## Al<sub>4</sub>InSb<sub>4</sub>P (Cm, No. 8)
r²SCAN results
remark: without LO-TO splitting
highest zone-center phonon frequency: 392 cm-1